DFT results

rhombohedral La<sub>8</sub>Si<sub>3</sub>Te<sub>4</sub>S [R-3m, no. 166]
functional: r2SCAN+rVV10
mean Bader basin volume (La): 24.2 Å³
mean Bader basin volume (Si): 36.8 Å³
mean Bader basin volume (Te): 42.6 Å³
mean Bader basin volume (S): 31.5 Å³

monoclinic V<sub>2</sub>RhPd<sub>8</sub> [C2/m, no. 12]
functional: r²SCAN
mean Bader basin volume (V): 10.0 Å³
mean Bader basin volume (Rh): 15.2 Å³
mean Bader basin volume (Pd): 15.6 Å³

Cs2RbUCl6 [Pmmn]
functional: r2SCAN+U
mean Bader basin volume (Cs): 40.8 Å³
mean Bader basin volume (Rb): 27.8 Å³
mean Bader basin volume (U): 21.5 Å³
mean Bader basin volume (Cl): 36.8 Å³

rhombohedral Li<sub>4</sub>Tb<sub>3</sub>BiS<sub>8</sub> [R-3m, no. 166]
functional: r²SCAN
mean Bader basin volume (Li): 4.0 Å³
mean Bader basin volume (Tb): 15.8 Å³
mean Bader basin volume (Bi): 20.6 Å³
mean Bader basin volume (S): 31.2 Å³

orthorhombic CsK<sub>2</sub>GaBi<sub>2</sub> [Ibam, no. 72]
functional: r2SCAN+rVV10
mean Bader basin volume (Cs): 46.3 Å³
mean Bader basin volume (K): 26.5 Å³
mean Bader basin volume (Ga): 22.3 Å³
mean Bader basin volume (Bi): 64.0 Å³

tetragonal Sc<sub>2</sub>NbCu [P4/mmm, no. 123]
functional: r²SCAN
mean Bader basin volume (Sc): 12.1 Å³
mean Bader basin volume (Nb): 28.6 Å³
mean Bader basin volume (Cu): 21.9 Å³

tetragonal LaNiRhP<sub>2</sub> [P4/nmm, no. 129]
functional: r²SCAN
mean Bader basin volume (La): 19.0 Å³
mean Bader basin volume (Ni): 11.8 Å³
mean Bader basin volume (Rh): 16.6 Å³
mean Bader basin volume (P): 16.4 Å³

tetragonal CaRuRhAs<sub>2</sub> [I-4m2, no. 119]
functional: r²SCAN
mean Bader basin volume (Ca): 14.1 Å³
mean Bader basin volume (Ru): 18.3 Å³
mean Bader basin volume (Rh): 18.4 Å³
mean Bader basin volume (As): 20.9 Å³

tetragonal TiNi<sub>15</sub>Sn<sub>4</sub> [P4/mmm, no. 123]
functional: r²SCAN
mean Bader basin volume (Ti): 8.9 Å³
mean Bader basin volume (Ni): 11.9 Å³
mean Bader basin volume (Sn): 14.7 Å³

orthorhombic Ca<sub>2</sub>Rh<sub>2</sub>Zn [Immm, no. 71]
functional: r²SCAN
mean Bader basin volume (Ca): 13.9 Å³
mean Bader basin volume (Rh): 26.9 Å³
mean Bader basin volume (Zn): 18.6 Å³

rhombohedral Na<sub>3</sub>Tl<sub>3</sub>CaI<sub>8</sub> [R-3m, no. 166]
functional: r2SCAN+rVV10
mean Bader basin volume (Na): 10.2 Å³
mean Bader basin volume (Tl): 33.6 Å³
mean Bader basin volume (Ca): 14.8 Å³
mean Bader basin volume (I): 53.3 Å³

orthorhombic Sc<sub>4</sub>AuGeO [Cmcm, no. 63]
functional: r²SCAN
mean Bader basin volume (Sc): 11.5 Å³
mean Bader basin volume (Au): 36.2 Å³
mean Bader basin volume (Ge): 33.7 Å³
mean Bader basin volume (O): 11.8 Å³